1. orthorhombic NbMoSe3Te (space group No. 31), isolated sheet, 1 layer: r2SCAN+D3(BJ) average nearest-neighbor distance 2.584 Å, out-of-plane distance between the outermost atoms 3.545 Å, a 3.449 Å, cell parameter along the b axis 5.962 Å